Computed values

monoclinic potassium hexachlorotellurate by r²SCAN -> crystallographic density Dx 2.591 g cm⁻³, mean nearest-neighbour distance 2.692 Å, cell parameter a 7.073 Å, b-axis length 7.577 Å, c lattice constant 12.14 Å, lattice angle β of the conventional cell 124.5 degrees [experiment: K2TeCl6 (phase not stated): density 2.645 g/cm³]
TaNb3As2Bi2 (space group #25) by r²SCAN -> crystallographic density Dx 10.50 g cm⁻³, mean nearest-neighbour distance 2.708 Å, cell parameter a 3.605 Å, b-axis length 3.617 Å, c lattice constant 12.46 Å, average nearest-neighbor distance at the 6-coordinate Bi site 2.842 Å
In2GaAl4Sb7 (space group #44) by GGA-PBE -> crystallographic density Dx 4.690 g cm⁻³, mean nearest-neighbour distance 2.719 Å, cell parameter a 4.485 Å, b-axis length 31.37 Å, c lattice constant 6.341 Å, average nearest-neighbor distance at the 4-coordinate Sb site 2.747 Å
Hg7S4Se3 (space group R3m) by GGA-PBEsol -> crystallographic density Dx 7.774 g cm⁻³, mean nearest-neighbour distance 2.580 Å, cell parameter a 4.239 Å, c lattice constant 72.86 Å, average nearest-neighbor distance at the 4-coordinate Hg site 2.599 Å